We ran r²SCAN on rhombohedral iron cobalt silicide (Fe6CoSi) (#166) and found that its average volume per atom is 11 Å^3/atom. We ran r²SCAN on rhombohedral B2CaO6Ti (#148) and found that its ΔHf is -3.0 eV per atom.